[rev-vdW-DF2] reaction Zn(hfac)* → Zn* + hfac* on Ir(111), hfac: hexafluoroacetylacetonate (remark: this method puts whole depositions too far uphill): energy change of the surface reaction, each species adsorbed on its own = 0.32 eV
[optB88-vdW//rev-vdW-DF2] CH3C(O)NCH2* + O* -> CH3C(O)NCH* + OH* on Ru (10-15) (remark: not checked against measurements): energy change of the surface reaction, each species adsorbed on its own = 0.42 eV
[r2SCAN+rVV10//rev-vdW-DF2] elementary step SiHCl3* + * → SiCl3* + H* on Rh(211) (remark: not checked against measurements; the slab's lower magnetic state isn't used): energy change of the surface reaction, each species adsorbed on its own = -2.04 eV
[rev-vdW-DF2] reaction Ti(CH3)F3* + H* → TiF3* + CH4* on Al-terminated γ-TiAl(110) (remark: this method puts whole depositions too far uphill): energy change of the surface reaction, each species adsorbed on its own = 0.55 eV
[r2SCAN+rVV10] BPSG dielectric containing three boron and two phosphorus atoms per 14 silicon atoms (represented by Si28B6P4O75), reaction P-O + H2 → P-H + H-O of one molecule with one P-O bond, one representative bond, r = 1.57 Å, attacked atom P (neighbors O ×4), leaving atom O (neighbors P ×1, Si ×1, bond angle 128°) (remark: this method missed its lab check on reaction energies; the glass is a bond-switching model): reaction energy relative to the gas-phase molecule and the pristine glass (negative = exothermic) = 0.50 eV
[optB88-vdW//r2SCAN+rVV10] amorphous Al2O3 with 7.2 OH per 100 Å² of surface, reaction O-H* + Ru(C6H6)(chd) → O-Ru(C6H6)(chd·H)* (Ru(C6H6)(chd) = (benzene)(1,3-cyclohexadiene)ruthenium), lateral cell area: 1.11 nm² (remark: not checked against measurements; one patch of a glass that a learned potential made; other bonds change too; the slab has a lower form): reaction energy to the adsorbed products, relative to the separated reactants = -1.04 eV
[optB88-vdW//rev-vdW-DF2] COOH* dissociation into CO* and OH* on W(110) (remark: not checked against measurements): energy change of the surface reaction, each species adsorbed on its own = -1.10 eV
[RPBE//rev-vdW-DF2] surface reaction SiF2N(CH3)2_ads → N(CH3)2_ads + SiF2_ads at the Co/Si-terminated (100) surface of CoSi (remark: not checked against measurements): energy change of the surface reaction, each species adsorbed on its own = 0.47 eV